Computed values

Nb (space group #229), substitutional Ta dopant (Ta_Nb), periodic simulation cell of 108 sites / r²SCAN / QTAIM atomic charge q(Ta) -0.15 e / nearest Ta–Nb separation 2.87 Å / displacement of Ta from the ideal lattice site 0.00 Å / Ta coordination number (CN) 8 / trace of the relaxation volume tensor 0.1 Å3 / hydrostatic component of the elastic dipole, Tr(P)/3 0.2 eV
clean c-TaN(100) with a distorted structure, surface Ta atom (bonded to 5 N, and to 2 C of the adsorbate; 0.7 Å below the adsorbate-free surface's top heavy atom) beside intact adsorbed CoCp2, at a coverage of 0.65/nm² / r2SCAN on r2SCAN+rVV10 geometries (remark: the thin slab distorts; the surface is metastable, as it has a lower form; partly dissociated, with a bond stretched by over 18%) / Q_Bader of Ta (ground state) 1.87 e / final-state partial charge on Ta from Bader analysis, including the charge of the core hole 1.36 e